DFT results

a-InGaZnO₄ terminated by OH at an areal density of 6.9 nm⁻², band of the skeletal bend at Si bonded to four O (mixed with the skeletal bend at O bonded to C and Si; the lower in wavenumber of 2 such; 5 modes per cell) at the reacting site after the step O-H* + Si(OEt)4 → O-Si(OEt)3* + EtOH, 1.2 nm² cell | GGA-PBEsol (remark: not checked against measurements; one small patch, and a learned potential made the glass; the product may have lower forms; less sure, as it couples to atoms that were held; rough, from few k-points) | integrated IR absorption intensity per cell, summed over both in-plane polarisations 140 km/mol
β-Si3N4(0001) with 6.0 NH2 and 6.0 NH per nm², band of the Si-N stretch of NH2 bonded to Si (2 modes per cell) at the reacting site before the step N-H* + SiMe2(NMe2)2 → N-SiMe2(NMe2)* + HNMe2, 1.5 nm² cell | r2SCAN+rVV10 (remark: not checked against measurements) | absolute IR intensity A per cell (E-field perpendicular to the surface) 45 km/mol
bare Ir(111), band of the Ir-H stretch of IrH bonded to 9 Ir and Si (one mode per cell) at the reacting site after the step SiH3* → SiH2* + H* (earlier: SiH4 dissociates at its bond to H), 1.0 nm² cell | r2SCAN+rVV10 (remark: not checked against measurements; one H had left the Si atom beforehand, which the equation doesn't show; the product may have lower forms) | absolute IR intensity A per cell (E-field perpendicular to the surface) 0.8 km/mol
α-cristobalite SiO2(101) with 4.9 single silanols per nm², band of the bend of SH bonded to Hf (mixed with the torsion of OH bonded to Si; one mode per cell) at the reacting site after the step O-HfBr3* + H2S → O-HfBr2(SH)* + HBr (earlier: HfBr4 binds at O-H and loses Br as HBr), 1.6 nm² cell | rev-vdW-DF2 (remark: not checked against measurements; the product may have lower forms) | absolute IR intensity A per cell (E-field perpendicular to the surface) 0.3 km/mol
(2×1)-reconstructed Ge(100) surface with each dimer capped by one SH and one H and all SH on the same side of the row, band of the Ge-S stretch of SH bonded to Ge (4 modes per cell), 1.3 nm² cell | r2SCAN+rVV10 (remark: not checked against measurements) | absolute IR intensity A per cell (E-field perpendicular to the surface) 21 km/mol
hydroxylated (1̄11)-oriented monoclinic ZrO₂ surface with 4.5 × 10¹⁴ bridging OH/cm², band of the O-H stretch of OH bonded to Hf and two Zr (one mode per cell) at the reacting site after the step O-HfCl3* + H2O → O-HfCl2(OH)* + HCl (earlier: HfCl4 binds at O-H and loses Cl as HCl), 1.3 nm² cell | r2SCAN+rVV10 (remark: not checked against measurements; the product may have lower forms) | absolute IR intensity A per cell (E-field perpendicular to the surface) 9.0 km/mol
H-saturated Si(100)-2×1 (two H per dimer, one on each Si), band of the symmetric stretch of H bonded to Ru and Si (mixed with the antisymmetric stretch of H bonded to Ru and Si; one mode per cell) at the reacting site after the step Si-H* + Ru(EtCp)(dmpd) → Si-Ru(EtCp)* + Hdmpd (dmpd = 2,4-dimethylpentadienyl), 1.2 nm² cell | rev-vdW-DF2 (remark: not checked against measurements; the product may have lower forms) | absolute IR intensity A per cell (E-field perpendicular to the surface) 6.3 km/mol
hydroxylated α-Al2O3(1-102), with 4.1 terminal OH and 4.1 bridging OH per nm², band of the bend of OH bonded to three Al (the higher in wavenumber of 2 such; 3 modes per cell) at the reacting site before the step O-H* + SiMe3(NMe2) → O-SiMe3* + HNMe2, 1.2 nm² cell | r2SCAN+rVV10 (remark: not checked against measurements) | absolute IR intensity A per cell (E-field perpendicular to the surface) 4.1 km/mol
Mo(110), with half a layer of O in threefold hollows (2×1), band of the antisymmetric Mo-O stretch of O bonded to three Mo and Si (the lower in wavenumber of 2 such; one mode per cell) at the reacting site after the step SiMe3(NMe2) → SiMe3* + NMe2*, 1.1 nm² cell | GGA-PBEsol (remark: not checked against measurements; the product may have lower forms) | absolute IR intensity A per cell (E-field perpendicular to the surface) 0.3 km/mol
hydroxylated m-HfO₂(1̄11) (2.3 terminal OH and 2.3 μ-OH per nm²), band of the skeletal bend at Hf bonded to six O (mixed with the In-O stretch of O bonded to two Hf and In; symmetric Hf-O stretch of O bonded to two Hf and In; one mode per cell) at the reacting site after the step O-H* + InMe3 → O-InMe2* + CH4, 1.3 nm² cell | GGA-PBEsol (remark: not checked against measurements; another conformer than in r2SCAN+rVV10; noisy force constants; the product may have lower forms; rough, from few k-points) | integrated IR absorption intensity per cell, summed over both in-plane polarisations 59 km/mol
pristine W(110), band of the scissor of CH2 bonded to C and S (one mode per cell) at the reacting site after the step EtSH → SEt* + H* (EtSH dissociates at a bond to H), 1.1 nm² cell | GGA-PBEsol (remark: not checked against measurements; the product may have lower forms) | absolute IR intensity A per cell (E-field perpendicular to the surface) 1.2 km/mol
hydroxylated (101̄0) surface of wurtzite ZnO (3.0 terminal OH/nm², 3.0 bridging OH/nm², 3.0 H₂O/nm²), band of the Zn-O stretch of OH2 bonded to Zn (mixed with the antisymmetric Zn-O stretch of OH bonded to three Zn; 4 modes per cell), 1.3 nm² cell | r2SCAN+rVV10 (remark: not checked against measurements) | absolute IR intensity A per cell (E-field perpendicular to the surface) 24 km/mol
GaN(0001) surface with 75% of the surface Ga sites terminated by OH and 25% by H₂O, band of the O-H stretch of weakly hydrogen-bonded OH bonded to Ga (the lower in wavenumber of 2 such; 5 modes per cell), 1.0 nm² cell | GGA-PBEsol (remark: not checked against measurements; the slab has an unscreened polarization field; another conformer than in r2SCAN+rVV10; rough, from few k-points) | integrated IR absorption intensity per cell, summed over both in-plane polarisations 1700 km/mol